First-principles data

compound, symmetry, functional, remark, magnetic moment [μB/atom]
Cd2InMo3Se8, R-3m, r²SCAN, -, 0.00
thorium titanate (ThTi2O6), C2/c, r²SCAN, -, 0.00
SSb, C2/m, optB86b-vdW, -, 0.00
Cu2NbNi5, I4/mmm, r²SCAN, -, 0.10
In2Te6Zn3, C2, r2SCAN+rVV10, -, 0.00
NaCl-type holmium monosulfide, -, r²SCAN, 4f moments left out, 0.00
BiFSe2Sr, P21/m, r2SCAN+rVV10, -, 0.00
MoO6V3, R3, HSE, -, 0.00
Ba2PbCeO6, R-3, r2SCAN+rVV10, -, 0.00
KTa3O8, P21/c, r²SCAN, -, 0.00
BLa3O9W, P63, HSE, -, 0.00
Fe8Mn3Si5, Pm-3m, r²SCAN, -, 0.00
HgLa2S4, C2/m, r²SCAN, -, 0.00
NbO8Ti3, P2/m, r²SCAN, the magnetic order is undecided, 0.04
FN5Y6, C2/m, r²SCAN, -, 0.00
GeSi7, R-3m, r²SCAN, -, 0.00
LaSe4Tb2, Cmcm, r2SCAN+rVV10, 4f moments left out, 0.00
Au3NiSc4, P4/mmm, r²SCAN, -, 0.00
Cl3O6Sm3W, P63/m, r2SCAN+rVV10, 4f moments left out, 0.00
P2PrRh5, Immm, r²SCAN, 4f moments left out, 0.00
neodymium tin oxide (Nd2Sn2O7), Fd-3m, r²SCAN, 4f moments left out, 0.00
Al8As7Sb, F-43m, r2SCANh, -, 0.00
magnesium hafnate (MgHfO3), R-3, HSE, -, 0.00
GePtY2, P21/m, r²SCAN, -, 0.00
Se2Ta5, I4/mmm, optB86b-vdW, -, 0.00
orthorhombic lanthanum indium oxide, -, HSE, -, 0.00
CdMgO2, R-3m, HSEsol, -, 0.00
Mn6Fe7, I4/mmm, r²SCAN, -, 0.00
MoO6Y2, C2/c, r2SCAN+U+rVV10, -, 0.00
Y2In2Se5, P-3m1, r2SCAN+rVV10, -, 0.00
L12 LaPd3, Pm-3m, r²SCAN, -, 0.00
CaPd2Sc, P4/mmm, r²SCAN, -, 0.00